DFT results

formula; symmetry; case; method; remark; result
Pt3Al; I4/mcm; Ni-on-Al substitution, 25% Ni; WC; -; "density of states N(E) averaged over approximately EF ± 0.4 eV 0.926 states/eV per atom; degree of spin polarisation around EF -13.22 %; total spin moment per cell 1.151 μB; maximum site-projected spin moment 0.692 μB"
elemental rhodium; Fm-3m; -; vdW-DF3-opt2; -; density of states N(E) averaged over approximately EF ± 0.4 eV 1.421 states/eV per atom
Mo4Se6TeS; P1; -; HSE06+D3(BJ); -; "density of states N(E) averaged over approximately EF ± 0.4 eV 0.145 states/eV per atom; E_mix (ref. Mo2Se3Te and Mo2Se3S, both P-1) 0.703 meV atom⁻¹"
Mg5Sc3; Cmmm; neutral vacancy on the Sc sublattice (14-fold site), 32-atom cell; v2-sregTM; -; density of states N(E) averaged over approximately EF ± 0.4 eV 0.881 states/eV per atom
FePt2Au3; Cm; -; SCAN+rVV10; -; "density of states N(E) averaged over approximately EF ± 0.4 eV 0.619 states/eV per atom; degree of spin polarisation around EF -41.47 %; maximum site-projected spin moment 3.386 μB"
NbAuAl; P-6m2; neutral Au-on-Nb antisite, 36-atom cell; r²SCAN+D3(BJ)+SOC; -; density of states N(E) averaged over approximately EF ± 0.4 eV 0.539 states/eV per atom
Ti5Ga11; P4mm; Cd-on-Ga substitution (site 7 of 7), 9.09% Cd; rMS-RPBEl; -; density of states N(E) averaged over approximately EF ± 0.4 eV 0.411 states/eV per atom
B20 PdAl; -; Zn-on-Pd substitution, 1 in 16; HISS; -; density of states N(E) averaged over approximately EF ± 0.4 eV 0.122 states/eV per atom
Sr2ZrAlO6; Fm-3m; neutral Sr-on-Zr antisite, 40-atom cell; optB88-vdW; -; density of states N(E) averaged over approximately EF ± 0.4 eV 0.635 states/eV per atom
LaIrPdGa2; P4/nmm; neutral vacancy on the Pd sublattice, 30-atom cell; DFT-r2SCAN; -; density of states N(E) averaged over approximately EF ± 0.4 eV 0.649 states/eV per atom
Ba2Au4AgGa3; P-4m2; Al-on-Ga substitution (4-fold site), 1 in 12; DFT-HSE06; -; density of states N(E) averaged over approximately EF ± 0.4 eV 0.433 states/eV per atom
CrIr3; Pm-3m; Nb-on-Ir substitution, 16.7% Nb; DFT (LDA); -; "density of states N(E) averaged over approximately EF ± 0.4 eV 0.914 states/eV per atom; degree of spin polarisation around EF 19.18 %; total spin moment per cell 1.41 μB; maximum site-projected spin moment 0.909 μB"
CdHgAs4; F222; -; WC; -; density of states N(E) averaged over approximately EF ± 0.4 eV 0.129 states/eV per atom
VRh2Pt; Ama2; neutral Rh-on-vanadium antisite, 32-atom cell; r²SCAN+SOC; -; density of states N(E) averaged over approximately EF ± 0.4 eV 0.942 states/eV per atom
Cr3Ge; Pm-3n; Al substituting for Cr, 1 in 24; SCAN; -; density of states N(E) averaged over approximately EF ± 0.4 eV 0.717 states/eV per atom
WPt9In2; P4/mmm; Co substituting for Pt (site 3 of 4), 1 in 18; SOGGA; -; "density of states N(E) averaged over approximately EF ± 0.4 eV 0.605 states/eV per atom; degree of spin polarisation around EF -17.10 %; maximum site-projected spin moment 1.390 μB"
SrRh2O6; P-31m; -; WC; -; "density of states N(E) averaged over approximately EF ± 0.4 eV 0.776 states/eV per atom; degree of spin polarisation around EF 2.84 %; maximum site-projected spin moment 0.541 μB"
Pb2Sn3HgTe6; P-1; Sb-on-Pb substitution, 1 in 6; DFT-PBEsol; -; density of states N(E) averaged over approximately EF ± 0.4 eV 0.266 states/eV per atom
Ni7AgAu4In4; P-43m; -; DFT-PBEsol; -; density of states N(E) averaged over approximately EF ± 0.4 eV 0.600 states/eV per atom
titanium trialuminide; I4/mmm; Hg-on-Al substitution (site 1 of 5), 4.17% Hg; HISS; -; density of states N(E) averaged over approximately EF ± 0.4 eV 0.300 states/eV per atom
TiPt2S2Se4; P-3m1; -; BEEF-vdW; doubtful: it relaxed to a cell whose proportions differ from the given one's by over 8%; density of states N(E) averaged over approximately EF ± 0.4 eV 0.412 states/eV per atom
1T-PtSe2; P-3m1; Y substituting for Pt, 1 in 9; DFT (LDA); -; density of states N(E) averaged over approximately EF ± 0.4 eV 0.261 states/eV per atom
Sc2Cu2Zn3; C2/m; -; DFT-PBEsol; -; density of states N(E) averaged over approximately EF ± 0.4 eV 0.596 states/eV per atom
AgAl7; P4/mmm; neutral vacancy on the Al sublattice (site 1 of 4), 32-atom cell; DFT-PBEsol; -; density of states N(E) averaged over approximately EF ± 0.4 eV 0.385 states/eV per atom